Simulation summary

| Formula | Space group | System | Theory | Remark | Result |
|---|---|---|---|---|---|
| interface between two L1_2-Al$_{3}$Sc(111) slabs with 11.5 interfacial F atoms per nm² | - | stack order from bottom to top, close-packed directions parallel, twin-related electrodes | r2SCAN | an idealized interface; a lower structure may exist | shortest F–Al interatomic distance 1.74 Å; shortest F–Sc interatomic distance 1.99 Å |
| Al | Fm-3m, #225 | Cu on one Al site paired with F displaced from the center of a second, vacant Al site, separated by 3.28 Å, their lattice sites by 3.99 Å, 2 host atoms adjacent to both, 3 Al around F, 108-site supercell | r2SCAN | - | minimum F-Al distance 1.94 Å; offset Δr(F) from the lattice site 1.54 Å |